DFT results

According to ωB97M-V//ωB97X-D3(BJ), the Cl⁻ + SnClBr⁺ ion-pair channel of gas-phase SnCl2Br under electron impact (remark: not checked against measurements) has a 0 K thermochemical limit for the reaction of 8.01 eV.
At the PBE0-D3(BJ)//ωB97X-D3(BJ) level, the CdF + F⁺ + 2e⁻ channel in the electron ionization of gas-phase CdF2 (remark: not checked against measurements) shows a 0 K thermochemical limit for the reaction of 21.72 eV.
At the ωB97M-V//ωB97X-D3(BJ) level, the gas-phase reaction e + ZnH(CF3) → CF3⁺ + ZnH + 2e (remark: not checked against measurements) shows a 0 K thermochemical limit for the reaction of 12.13 eV.
According to r2SCAN-D4//ωB97X-D3(BJ), the gas-phase ion-pair formation e⁻ + SnHEt → SnEt⁺ + H⁻ + e⁻ (remark: not checked against measurements) has a 0 K thermochemical limit for the reaction of 8.65 eV.
According to PBE0-D3(BJ)//ωB97X-D3(BJ), the gas-phase dissociative electron attachment e⁻ + HfEtCl2 → HfEtCl + Cl⁻ (remark: not checked against measurements; the spin-orbit correction may lower a closed shell slightly too much) has a 0 K thermochemical limit for the reaction of 1.82 eV.
According to CCSD(T)//ωB97X-D3(BJ), the gas-phase dissociative electron attachment e⁻ + Ru(dmpd) → Ru⁻ + dmpd (dmpd: 2,4-dimethylpentadienyl) (remark: not checked against measurements; some of this molecule's thresholds have a large triples correction; an atom's spin-orbit lowering may be too small) has a 0 K thermochemical limit for the reaction of 2.22 eV.
According to CCSD(T)//ωB97X-D3(BJ), the gas-phase ion-pair formation e⁻ + Hdmap → dmap⁺ (rearranged) + H⁻ + e⁻ (parent molecule: 1-dimethylamino-2-propanol, dmap: 1-dimethylamino-2-propoxyl radical) (remark: not checked against measurements) has a 0 K thermochemical limit for the reaction of 8.49 eV.
At the B2GP-PLYP-D3(BJ)//ωB97X-D3(BJ) level, the Sc(OH)2⁻ + OH channel of dissociative attachment to Sc(OH)3 in the gas phase (remark: not checked against measurements) shows a 0 K thermochemical limit for the reaction of 4.82 eV.
At the B2GP-PLYP-D3(BJ)//ωB97X-D3(BJ) level, the gas-phase dissociative ionization e⁻ + Zn(tBu) → Zn⁺ + tBu + 2 e⁻ (remark: not checked against measurements) shows a 0 K thermochemical limit for the reaction of 9.56 eV.
At the r2SCAN-D4//ωB97X-D3(BJ) level, the gas-phase ion-pair formation e⁻ + ZrCl4(PMe3) → ZrCl4⁻ + PMe3⁺ + e⁻ (remark: not checked against measurements) shows a 0 K thermochemical limit for the reaction of 7.00 eV.
According to r2SCAN-D4//ωB97X-D3(BJ), the gas-phase dissociative ionization e⁻ + BH2(iPr) → BH(iPr)⁺ (rearranged) + H + 2 e⁻ (remark: not checked against measurements) has a 0 K thermochemical limit for the reaction of 10.87 eV.
At the PBE0-D3(BJ)//ωB97X-D3(BJ) level, the gas-phase dissociative electron attachment e⁻ + AlH(iPr) → AlH⁻ + iPr (remark: not checked against measurements) shows a 0 K thermochemical limit for the reaction of 1.25 eV.
At the r2SCAN-D4//ωB97X-D3(BJ) level, the gas-phase dissociative electron attachment e⁻ + SiMeCl → SiMe⁻ + Cl (remark: not checked against measurements) shows a 0 K thermochemical limit for the reaction of 3.51 eV.
According to CCSD(T)//ωB97X-D3(BJ), the gas-phase dissociative ionization e⁻ + PhCOOH → C7H5O2 (SMILES [O]C(=O)c1ccccc1) + H⁺ + 2 e⁻ (parent molecule: benzoic acid) has a 0 K thermochemical limit for the reaction of 18.27 eV.
According to PBE0-D3(BJ)//ωB97X-D3(BJ), the gas-phase DEA reaction NBr2 + e⁻ → NBr + Br⁻ (remark: not checked against measurements) has a 0 K thermochemical limit for the reaction of -1.65 eV.
According to B2GP-PLYP-D3(BJ)//ωB97X-D3(BJ), the gas-phase dissociative electron attachment e⁻ + HOCO → CO2 + H⁻ (parent molecule: hydroxyformyl radical) (remark: not checked against measurements) has a 0 K thermochemical limit for the reaction of -0.65 eV.
According to r2SCAN-D4//ωB97X-D3(BJ), the TiHCl2⁺ + Cl + 2e⁻ channel in electron ionization of gaseous TiHCl3 (remark: not checked against measurements; a ground state's spin is unsure) has a 0 K thermochemical limit for the reaction of 12.89 eV.
At the ωB97M-V//ωB97X-D3(BJ) level, the gas-phase dissociative ionization e⁻ + ZrCl3(StBu) → ZrCl3⁺ + StBu + 2 e⁻ (remark: not checked against measurements) shows a 0 K thermochemical limit for the reaction of 11.47 eV.
At the r2SCAN-D4//ωB97X-D3(BJ) level, the gas-phase DEA reaction TiH2F2 + e⁻ → TiH2F + F⁻ (remark: not checked against measurements) shows a 0 K thermochemical limit for the reaction of 3.07 eV.
According to B2GP-PLYP-D3(BJ)//ωB97X-D3(BJ), the gas-phase dissociative electron attachment e⁻ + PH2(OEt) → PH2⁻ + OEt (remark: not checked against measurements; a structure keeps a stray imaginary mode) has a 0 K thermochemical limit for the reaction of 2.23 eV.
According to PBE0-D3(BJ)//ωB97X-D3(BJ), the gas-phase dissociative ionization e⁻ + SiCpMe2 → SiCpMe⁺ + CH3 + 2 e⁻ (remark: not checked against measurements) has a 0 K thermochemical limit for the reaction of 9.15 eV.
At the r2SCAN-D4//ωB97X-D3(BJ) level, the gas-phase dissociative electron attachment e⁻ + AlCl(OSiMe3) → Al(OSiMe3) + Cl⁻ (remark: not checked against measurements) shows a 0 K thermochemical limit for the reaction of -0.27 eV.
According to ωB97M-V//ωB97X-D3(BJ), the GeH(NH2)2 + H⁺ + 2e⁻ channel in the electron ionization of gas-phase GeH2(NH2)2 (remark: not checked against measurements) has a 0 K thermochemical limit for the reaction of 16.87 eV.
According to PBE0-D3(BJ)//ωB97X-D3(BJ), the gas-phase dissociative ionization e⁻ + GeH3(NMe2) → GeH3⁺ + NMe2 + 2 e⁻ (remark: not checked against measurements) has a 0 K thermochemical limit for the reaction of 10.88 eV.